| crystal | space group | case | method | remark | result | experiment |
|---|---|---|---|---|---|---|
| cubic NiTi<sub>2</sub>W | Fm-3m, #225 | - | DFT (LDA) | - | theoretical energy band gap 0.0 eV | - |
| stibnite antimony trisulfide | - | +4.5% equibiaxial strain in (001), other strain components zero | r2SCAN50 | doubtful: the step to a band edge, which was taken from another method's bands, may not hold here | theoretical minimum direct band gap 3.830 eV | unstrained Sb2S3 (Pnma): smallest direct gap 1.72 eV (single crystal, optical absorption) |